compound  system  method  remark  Bader atomic charge q(F) in the electronic ground state [e]
hydroxyl-covered wurtzite-type ZnO(0001) bearing 5.6 bridge-bonded OH groups per square nanometer  F atom (bonded to Cl) of intact adsorbed ClF3, coverage 0.92 per nm²  r2SCAN on r2SCAN+rVV10 geometries  the slab has an unscreened polarization field; partly dissociated, with a bond stretched by over 18%; at best metastable, as a reacted form is lower; a bond of the surface opens  -0.44